- F on N's site with added H near the interface of Si3N4 on the polar faces of GaN, 3.2 Å into the GaN from interface 1, the Ga face, (0001), of GaN against Si3N4: HISS (remark: one site in one model; shallow levels aren't counted; its depth differs with its charge) stable charge state at the VBM of GaN 3 e, charge state with the lowest formation energy for EF at the CBM of GaN 1 e
- V_O near the interfaces of SiO₂ on polar-terminated GaN, 2.5 Å inside the a-SiO₂ layer, measured from interface 1 with the Ga-face (0001) of GaN: HSE06 (remark: one site in one model; shallow levels aren't counted; the defect moves or rebonds away from this site) stable charge state at the VBM of GaN 2 e, charge state with the lowest formation energy for EF at the CBM of GaN 0.00 e
- an N vacancy with added 2 H near the interface of Al2O3 on GaN(0001), 0.9 Å into the GaN from interface 2, the N face, (000-1), of GaN against Al2O3: TASK (remark: one site in one model; shallow levels aren't counted; the passivant doesn't stay bonded at the defect; includes a wider rearrangement of the stack; the defect moves or rebonds away from this site) stable charge state at the VBM of GaN 5 e, charge state with the lowest formation energy for EF at the CBM of GaN -1 e
- Al vacancy near the interface of pseudomorphic Al₀.₅Ga₀.₅N on GaN(0001), 6.0 Å into the Al₀.₅Ga₀.₅N from interface 2, the N-face (0001̄) of GaN against Al₀.₅Ga₀.₅N, site bonded to 4 N: TASK (remark: one site in one model; shallow levels aren't counted) stable charge state at the VBM of GaN 0.00 e, charge state with the lowest formation energy for EF at the CBM of GaN -3 e
- interstitial H near the interface of Al2SiO5 on GaN(0001), 3.9 Å into the GaN from interface 1, the Ga face, (0001), of GaN against Al2SiO5, bonded to 1 N at charge +1, bonded to 3 Ga at charge -1: TASK (remark: one site in one model; shallow levels aren't counted; its depth differs with its charge) stable charge state at the VBM of GaN 1 e, charge state with the lowest formation energy for EF at the CBM of GaN -1 e